At the r2SCAN with the coupling to phonons level, BiThTe [P4/nmm] shows a r2SCAN Sommerfeld coefficient of 4.26 mJ/(mol K²).
According to r2SCAN with the coupling to phonons, N₃O₂Zr₈ [C2/m, monoclinic] has a r2SCAN Sommerfeld coefficient of 22.55 mJ/(mol K²).